Calculated properties

| crystal | case | method | remark | result |
|---|---|---|---|---|
| nitrogen diffusion along the Σ5 (210)[001] symmetric tilt grain boundary in fcc gold | - | RPBE | the same calculation in r2SCAN missed its lab check | migration barrier of the interstitial N (along [001]) 0.52 eV |
| N transport along the coincidence interface of Cu(111) with Ti(0001) | CSL-type match of 4:3 surface cells, in-plane rotation 30°, Ti strain -0.6% and -0.6% | GGA-PBEsol | the same calculation in r2SCAN missed its lab check; an idealized interface; the defect probably lies lower away from the interface | migration barrier of the interstitial N (along [-101]) 0.13 eV; migration barrier of the interstitial N (along [1-21]) 0.13 eV |
| N diffusion along the coincidence interface of Ru(0001) with Ti(0001) | matched at 16:13 surface cells, rotated by 13.9°, Ti strained by 2.2% and 2.2% | GGA-PBEsol | the same calculation in r2SCAN missed its lab check; an idealized interface; the defect probably lies lower away from the interface | migration barrier of the interstitial N (along [2-1-10]) 0.39 eV; migration barrier of the interstitial N (along [01-10]) 0.39 eV |